DFT results

1. Ba$_{3}$Ru$_{2}$O$_{7}$ [I4/mmm]: DFT-r2SCAN (remark: the magnetic order is undecided) net magnetization 0.34 μB/atom
2. Ba$_{2}$Rh$_{3}$Sn [R$\bar{3}$m]: r2SCAN+rVV10 bulk modulus B$_{0}$ 93 GPa